Simulation summary

| Compound | Symmetry | Case | Functional | Remark | Isotropic ¹⁷⁷Hf hyperfine coupling a [MHz] | Axial ¹⁷⁷Hf hyperfine coupling b (A∥ = a + 2b) [MHz] |
|---|---|---|---|---|---|---|
| monoclinic HfO₂ | - | niobium-on-hafnium substitution neighboring a barium-on-hafnium substitution (Nb_Hf–Ba_Hf), charge 0, spin 1/2, about C1 symmetry, nucleus: Hf with 7 O at 2.03 to 2.22 Å, 2.17 Å from the atom with the most spin | DD-PBE0 on HSE06 geometries | this charge is never the stable one; the isotropic part lacks core polarization | -9.45 | -0.52 |
| HfZrO₄ | No. 7 | tantalum-on-hafnium substitution neighboring a lanthanum-on-hafnium substitution (Ta_Hf–La_Hf), polar orthorhombic phase, Hf and Zr in alternate (001) planes, charge +1, spin 1/2, about C1 symmetry, nucleus: Hf with 7 O at 2.03 to 2.26 Å, 2.1 Å from the atom with the most spin | r2SCAN on HSE06 geometries | a lower, rearranged state exists; the isotropic part lacks core polarization | -21.8 | -0.84 |
| HfSiO₄ | No. 141 | nitrogen-on-oxygen substitution neighboring a nitrogen-on-oxygen substitution (N_O–N_O), charge -1, spin 1/2, about C1 symmetry, nucleus: Hf with 2 N at 2.03 to 2.24 Å and 6 O at 2.15 to 2.36 Å, 2.24 Å from the atom with the most spin | HSE06 | this charge is never the stable one; the isotropic part lacks core polarization | -20.1 | -0.59 |
| alpha-Al2O3 | R-3c | Hf on Al's site next to Hf on Al's site, charge 0, spin 1, about Ci symmetry, nucleus: Hf with 6 O at 2.05 to 2.17 Å, part of the defect and with the most spin, mean of 2 alike | PBEsol on HSE06 geometries | hardly checked against measurements for such a metal; the ground state is unsure; the orbital term is left out, and may be large; the isotropic part lacks core polarization | 21.7 | 8.75 |
| α-quartz SiO₂ | - | magnesium-on-silicon substitution neighboring a hafnium-on-silicon substitution (Mg_Si–Hf_Si), charge -1, spin 1/2, about C1 symmetry, nucleus: Hf with 5 O at 1.92 to 2.39 Å, part of the defect, 2.01 Å from the atom with the most spin | DD-PBE0 on HSE06 geometries | HSE06, which gave the structure, may spread the hole too far; the isotropic part lacks core polarization | -22.4 | 5.82 |
| wurtzite AlN | - | hafnium-on-aluminum substitution neighboring a hafnium-on-aluminum substitution (Hf_Al–Hf_Al), charge -1, spin 1/2, about Cs symmetry, nucleus: Hf with 5 N at 2.04 to 2.93 Å, part of the defect and with the most spin, mean of 2 alike | HSE06 | hardly checked against measurements for such a metal; the orbital term is left out, and may be large; the isotropic part lacks core polarization | 1.49 | -6.74 |